[r2SCAN ΔSCF on r2SCAN+rVV10 geometries] hydroxylated α-Al₂O₃(0001) surface with 15.3 bridging OH groups per nm², F atom (bonded to Al; one of 3 alike) of intact adsorbed AlF3, 0.73 nm⁻² coverage (remark: its lab check passed, but had no case like this): core-level F 1s binding energy (from the vacuum level of the adsorbate-free surface, calibrated to one measured line) = 690.00 eV